DFT results

Calculations on the band of the O-H stretch of weakly hydrogen-bonded OH bonded to Si (one mode per cell) at the reacting site before the step O-MoCl4* + H2S → O-MoCl3(SH)* + HCl (earlier: MoCl5 binds at O-H and loses Cl as HCl) on α-cristobalite SiO2(101) surface with 4.9 single silanol groups per nm² (cell area 1.6 nm²) with r²SCAN+rVV10 yield a d_avg of the bonds involved in the stretching mode of 0.969 angstrom, a bond-parallel Cartesian force constant k_∥ between the two bonded atoms of 47.0 eV/Å² and a H···O hydrogen bond distance of 2.28 angstrom.